HISS predicts that interstitial O near the interface of Al2O3 on cation-terminated In0.5Ga0.5As(001) (0.7 Å into the In0.5Ga0.5As from interface 2, the lower cation-terminated (001) face of In0.5Ga0.5As against Al2O3, bonded to 1 Al + 1 Ga + 1 In at charge 0, bonded to 1 Al + 1 Ga at charge -2) (remark: one site in one model; one charge is only metastable; the defect moves or rebonds away from this site; the same calculation in HSE06 missed its lab check) has a thermodynamic charge transition level ε(0/-1) referenced to the In0.5Ga0.5As valence band maximum of 1.50 eV.